Simulation summary

We ran r2SCAN with HSE06 band edges on antisite Au on the Ba sublattice (Au<sub>Ba</sub>) in Au<sub>2</sub>BaO<sub>8</sub>Sr<sub>4</sub> (I4/mmm) (remark: further charges may be stable) and found that its spectral width of the emission at T = 300 K (e⁻ capture, initial q = 0) is 0.43 eV.
When a Fe-on-Y substitution (Fe<sub>Y</sub>) in AgBaSe<sub>3</sub>Y (Cmcm) (in the growth that favours it most) is calculated with r2SCAN+rVV10 with HSE06 band edges, the formation energy E<sub>f</sub> of the defect with charge 0 for a Fermi level at the top of the valence band is 1.32 eV, the formation energy E<sub>f</sub> of the defect with charge -1 for a Fermi level at the top of the valence band is 2.09 eV and the formation energy E<sub>f</sub> of the defect with charge -2 for a Fermi level at the top of the valence band is 4.39 eV.
When a neutral Y vacancy (V<sub>Y</sub>) in M-NbO<sub>4</sub>Y (Y-rich) is calculated with r²SCAN, the ΔE<sub>f</sub> is 15.13 eV.
We ran r2SCAN with HSE06 band edges on a F-on-O substitution (F<sub>O</sub>) in BiCuO<sub>8</sub>W<sub>2</sub> (P-1) (site 2i at 0.5 0.73 0.92) (remark: further charges may be stable) and found that its free-to-bound emission linewidth at 300 K (hole capture in charge state 0) is 0.53 eV.
When Cu diffusing interstitially in HfO<sub>2</sub> (monoclinic, doubly positive, unpaired electrons: 1) is calculated with r²SCAN (remark: this method missed its lab check), the ΔE<sub>m</sub> for three-dimensional migration is 3.16 eV.
We ran r²SCAN on C<sub>5</sub>Ta<sub>2</sub>Zr<sub>4</sub> (C2/m) and found that its distance between the nearest tantalum and carbon atoms is 2.15 angstrom and its distance between the nearest zirconium and carbon atoms is 2.27 angstrom.
When interstitial H in β-GaS (P63/mmc) is calculated with r2SCAN+rVV10 with HSE06 band edges, the spectral width of the emission at T = 300 K (e⁻ capture, initial q = 0) is 0.34 eV.
When a F-on-Se substitution (F<sub>Se</sub>) in AsRuSe (P2<sub>1</sub>) (site 2a at 0.35 0.88 0.88) is calculated with r2SCAN with HSE06 band edges, the zero-phonon line for hole capture in charge state 0 is 0.87 eV, the Franck-Condon shift d<sub>FC</sub> for capture of a hole by a center of charge 0 is 0.28 eV, the mean phonon energy E<sub>ph</sub> for capture of a hole by the 0 charge state is 15 meV, the lower bound on the electron–phonon coupling strength (Huang–Rhys S) for hole capture at defect charge 0 is 19.4, the classical activation energy for non-radiative capture of a hole by the defect with charge 0 is 0.31 eV and the E<sub>em</sub> (radiative h⁺ capture, initial charge 0) is 0.59 eV.